First-principles data

Formula, Symmetry, Method, Result
Rb2SbBr6, No. 225, r2SCAN+rVV10, Sb 5s partial density of states at the Fermi level per eV per Sb atom 0.76; Sb 5p partial density of states at the Fermi level per eV per Sb atom 0.012; Br 4p partial density of states at the Fermi level per eV per Br atom 0.37
La3Co4Sn4, I-43m, r²SCAN, La 5d partial density of states at the Fermi level per eV per La atom 0.45; La 4f partial density of states at the Fermi level per eV per La atom 0.069; Co 3d partial density of states at the Fermi level per eV per Co atom 0.52; Sn 5s partial density of states at the Fermi level per eV per Sn atom 0.014; Sn 5p partial density of states at the Fermi level per eV per Sn atom 0.20
Pd4MgSb2, No. 123, r²SCAN, Pd 4d partial density of states at the Fermi level per eV per Pd atom 0.31; Sb 5s partial density of states at the Fermi level per eV per Sb atom 0.084; Sb 5p partial density of states at the Fermi level per eV per Sb atom 0.60
VFeNiGa, F-43m, r²SCAN, V 3d partial density of states at the Fermi level per eV per V atom 1.08; Fe 3d partial density of states at the Fermi level per eV per Fe atom 0.35; Ni 3d partial density of states at the Fermi level per eV per Ni atom 0.82; Ga 4s partial density of states at the Fermi level per eV per Ga atom 0.011; Ga 4p partial density of states at the Fermi level per eV per Ga atom 0.17
InAu10Ca, No. 47, r²SCAN, Ca 3d partial density of states at the Fermi level per eV per Ca atom 0.24; Au 5d partial density of states at the Fermi level per eV per Au atom 0.098; In 5s partial density of states at the Fermi level per eV per In atom 0.12; In 5p partial density of states at the Fermi level per eV per In atom 0.78
Bi3Ba, No. 221, r2SCAN+rVV10, Ba 5d partial density of states at the Fermi level per eV per Ba atom 0.26; Bi 6s partial density of states at the Fermi level per eV per Bi atom 0.034; Bi 6p partial density of states at the Fermi level per eV per Bi atom 0.54
Ni3Pt2Al4, C2/m, r²SCAN, Ni 3d partial density of states at the Fermi level per eV per Ni atom 0.39; Pt 5d partial density of states at the Fermi level per eV per Pt atom 0.17; Al 3p partial density of states at the Fermi level per eV per Al atom 0.19
Ca6Si2Sb, No. 71, r²SCAN, Ca 3d partial density of states at the Fermi level per eV per Ca atom 0.31; Si 3p partial density of states at the Fermi level per eV per Si atom 0.22; Sb 5s partial density of states at the Fermi level per eV per Sb atom 0.001; Sb 5p partial density of states at the Fermi level per eV per Sb atom 0.025
TmZn3, Pnma, r²SCAN, Tm 5d partial density of states at the Fermi level per eV per Tm atom 0.91; Zn 3d partial density of states at the Fermi level per eV per Zn atom 0.010
AlBa3Ge3, No. 44, r²SCAN, Ba 5d partial density of states at the Fermi level per eV per Ba atom 0.52; Al 3p partial density of states at the Fermi level per eV per Al atom 0.33; Ge 4s partial density of states at the Fermi level per eV per Ge atom 0.039; Ge 4p partial density of states at the Fermi level per eV per Ge atom 0.16
Cu2Pt3Pd, No. 164, r²SCAN, Pd 4d partial density of states at the Fermi level per eV per Pd atom 1.30; Pt 5d partial density of states at the Fermi level per eV per Pt atom 0.81; Cu 3d partial density of states at the Fermi level per eV per Cu atom 0.26
Cu4PtPd, No. 216, r²SCAN, Pd 4d partial density of states at the Fermi level per eV per Pd atom 0.29; Pt 5d partial density of states at the Fermi level per eV per Pt atom 0.34; Cu 3d partial density of states at the Fermi level per eV per Cu atom 0.095
Cu4Sr2GeSb3, No. 115, r²SCAN, Sr 4d partial density of states at the Fermi level per eV per Sr atom 0.19; Cu 3d partial density of states at the Fermi level per eV per Cu atom 0.13; Ge 4s partial density of states at the Fermi level per eV per Ge atom 0.026; Ge 4p partial density of states at the Fermi level per eV per Ge atom 0.40; Sb 5s partial density of states at the Fermi level per eV per Sb atom 0.017; Sb 5p partial density of states at the Fermi level per eV per Sb atom 0.41
PdPtAuZn, P4mm, r²SCAN, Pd 4d partial density of states at the Fermi level per eV per Pd atom 0.17; Pt 5d partial density of states at the Fermi level per eV per Pt atom 0.34; Au 5d partial density of states at the Fermi level per eV per Au atom 0.15; Zn 3d partial density of states at the Fermi level per eV per Zn atom 0.009
CuIr3La2Si4, No. 115, r²SCAN, La 5d partial density of states at the Fermi level per eV per La atom 0.66; La 4f partial density of states at the Fermi level per eV per La atom 0.083; Ir 5d partial density of states at the Fermi level per eV per Ir atom 0.50; Cu 3d partial density of states at the Fermi level per eV per Cu atom 0.12; Si 3p partial density of states at the Fermi level per eV per Si atom 0.40
NbMnS4, No. 10, r2SCAN+rVV10, Mn 3d partial density of states at the Fermi level per eV per Mn atom 0.40; Nb 4d partial density of states at the Fermi level per eV per Nb atom 0.74; S 3p partial density of states at the Fermi level per eV per S atom 0.20